Simulation summary

With DFT-r2SCAN, we obtain for RhPdCu6 (P4/mmm) an ε″ (interband, 3 eV) of 12 and an ε″ (interband, 5 eV) of 6.1. Calculations on Y2Pd2Bi (P4/mbm) with DFT-r2SCAN yield an ε″ (interband, 0.5 eV) of 35, an ε″ (interband, 0.75 eV) of 22, an ε″ (interband, 1 eV) of 25, an ε″ (interband, 1.25 eV) of 29, an ε″ (interband, 1.5 eV) of 24 and an ε″ (interband, 2 eV) of 18. With DFT-r2SCAN, we obtain for Au$_2$GaLaMg (I$\bar{4}$m2) an ε″ (interband, 0.5 eV) of 98, an ε″ (interband, 0.75 eV) of 46, an ε″ (interband, 1 eV) of 28, an ε″ (interband, 1.25 eV) of 19, an ε″ (interband, 1.5 eV) of 20 and an ε″ (interband, 2 eV) of 12. Calculations on ordered Sr$_{0.5}$Ca$_{0.5}$Pd$_2$Ge (P$\bar{6}$m2) with DFT-r2SCAN yield an ε″ (interband, 0.5 eV) of 30, an ε″ (interband, 0.75 eV) of 12, an ε″ (interband, 1 eV) of 6.6, an ε″ (interband, 1.25 eV) of 8.1, an ε″ (interband, 1.5 eV) of 9.4 and an ε″ (interband, 2 eV) of 4.9. Calculations on CaZn2Ga3 (Immm) with DFT-r2SCAN yield an ε″ (interband, 3 eV) of 13 and an ε″ (interband, 5 eV) of 4.4. Calculations on YFe2Ga2B (P4/mmm) with DFT-r2SCAN yield an ε″ (interband, 3 eV) of 12 and an ε″ (interband, 5 eV) of 10. With DFT-r2SCAN, we obtain for Cu$_3$Ni (P$\bar{6}$m2) an ε″ (interband, 0.5 eV) of 67, an ε″ (interband, 0.75 eV) of 37, an ε″ (interband, 1 eV) of 26, an ε″ (interband, 1.25 eV) of 21, an ε″ (interband, 1.5 eV) of 19 and an ε″ (interband, 2 eV) of 16. Calculations on Ir$_2$O$_6$Pb (P$\bar{3}$1m) with DFT-r2SCAN yield an ε″ (interband, 3 eV) of 2.0 and an ε″ (interband, 5 eV) of 2.8. With DFT-r2SCAN, we obtain for Sc2HfZrP4 (P2/m) an ε″ (interband, 0.5 eV) of 8.2, an ε″ (interband, 0.75 eV) of 7.7, an ε″ (interband, 1 eV) of 6.6, an ε″ (interband, 1.25 eV) of 6.5, an ε″ (interband, 1.5 eV) of 6.6 and an ε″ (interband, 2 eV) of 7.7. Calculations on As$_2$HfY (R$\bar{3}$m) with DFT-r2SCAN yield an ε″ (interband, 0.5 eV) of 11, an ε″ (interband, 0.75 eV) of 11, an ε″ (interband, 1 eV) of 7.1, an ε″ (interband, 1.25 eV) of 5.5, an ε″ (interband, 1.5 eV) of 5.4 and an ε″ (interband, 2 eV) of 7.3. Calculations on Pd$_4$PtSn$_3$Sr$_2$ (P$\bar{4}$m2) with DFT-r2SCAN yield an ε″ (interband, 0.5 eV) of 72, an ε″ (interband, 0.75 eV) of 38, an ε″ (interband, 1 eV) of 25, an ε″ (interband, 1.25 eV) of 16, an ε″ (interband, 1.5 eV) of 14 and an ε″ (interband, 2 eV) of 11. Calculations on Al$_6$RhRu$_5$ (Cmmm) with DFT-r2SCAN yield an ε″ (interband, 3 eV) of 11 and an ε″ (interband, 5 eV) of 5.6. Calculations on Al$_3$Ho$_2$Si$_2$ (C2/m) with DFT-r2SCAN yield an ε″ (interband, 0.5 eV) of 34, an ε″ (interband, 0.75 eV) of 33, an ε″ (interband, 1 eV) of 32, an ε″ (interband, 1.25 eV) of 30, an ε″ (interband, 1.5 eV) of 29 and an ε″ (interband, 2 eV) of 28. With DFT-r2SCAN, we obtain for Zr4MoIn3 (P4/mmm) an ε″ (interband, 0.5 eV) of 35, an ε″ (interband, 0.75 eV) of 34, an ε″ (interband, 1 eV) of 42, an ε″ (interband, 1.25 eV) of 36, an ε″ (interband, 1.5 eV) of 26 and an ε″ (interband, 2 eV) of 24. With DFT-r2SCAN, we obtain for Cu3Ag (C2/m) an ε″ (interband, 3 eV) of 6.2 and an ε″ (interband, 5 eV) of 5.1. With DFT-r2SCAN, we obtain for CrFeNb$_2$ (Fm$\bar{3}$m) an ε″ (interband, 0.5 eV) of 64, an ε″ (interband, 0.75 eV) of 61, an ε″ (interband, 1 eV) of 61, an ε″ (interband, 1.25 eV) of 48, an ε″ (interband, 1.5 eV) of 45 and an ε″ (interband, 2 eV) of 41.